Computed values

compound & symmetry & method & result \\
\hline
Si$_2$CGe & I$\bar{4}$2d, No. 122 & DFT-LDA & cell volume per atom 14 Å3/atom \\
Ba$_2$NiGe$_2$O$_7$ & P2$_1$2$_1$2, No. 18 & r2SCAN meta-GGA & maximum site-projected spin moment 1.690 μ_B \\